- PuSn$_{3}$ [Pm-3m, cubic]: PBEsol (remark: not the ground state) density of states N(E) averaged over approximately E$_{F}$ ± 0.2 eV 1.828 states/eV per atom, average v$_{F}$ 1.784 10⁵ m/s, spin polarisation of the electronic states near the Fermi level 72.80 %, highest spin magnetic moment among all atomic sites 5.093 μB
- W2C [P-31m], +2% biaxial strain in the (11-20) plane, other dimensions held: r2SCAN density of states N(E) averaged over approximately E$_{F}$ ± 0.2 eV 0.582 states/eV per atom, elastic strain energy 24.23 meV per atom, average in-plane stress (σ$_{xx}$ + σ$_{yy}$)/2 (tensile > 0) 14.90 GPa
- Co$_{2}$Ga$_{3}$ [P-3m1, trigonal]: MS2 density of states N(E) averaged over approximately E$_{F}$ ± 0.2 eV 0.824 states/eV per atom
- Y$_{2}$Ni$_{3}$AlGe$_{4}$ [P-4m2, tetragonal]: BEEF-vdW (remark: doubtful) density of states N(E) averaged over approximately E$_{F}$ ± 0.2 eV 0.336 states/eV per atom